Task: estimate the r2SCAN result for AsGaInP (space group No. 160).
Answer: rigidity modulus 39 GPa and Young's modulus 99 GPa

Task: estimate the r2SCAN result for Al₄Fe₃Ni (space group No. 123).
Answer: rigidity modulus 81 GPa and Young's modulus 205 GPa

Q: What does r2SCAN+rVV10 give for Ti2Co2SnTe (space group P-4m2)?
A: The rigidity modulus is 82 GPa and the Young's modulus is 210 GPa.

Q: What does r2SCAN give for Te₂₀Zr₁₉ (space group No. 6)?
A: The rigidity modulus is 54 GPa and the Young's modulus is 135 GPa.